r2SCAN+rVV10 run on chalcopyrite MgGeAs2(100)/tetragonal MgSiAs2(100) heterojunction, lattice match 3 (remark: not checked against measurements) finished: Ev(MgGeAs2) - Ev(MgSiAs2) = 0.19 eV, Ec(MgGeAs2) - Ec(MgSiAs2) = -0.03 eV